Computed values

rock-salt magnesia, pair made of a N substitutional on O and a N substitutional on O, C2v-symmetric defect, net charge +4 by RPBE at r2SCAN's lattice => bond length N-N (at the defect) 1.147 Å
clean (0001) surface of β-Si3N4, N atom (bonded to N, and to Si of the surface) of intact adsorbed N2, adsorbate coverage of 0.67 per nm² by r2SCAN+rVV10 (remark: the surface is metastable, as it has a lower form) => bond length N-N 1.09 Å, bond length N-Si (to the surface) 2.00 Å, height above the adsorbate-free surface's top heavy atom 1.2 Å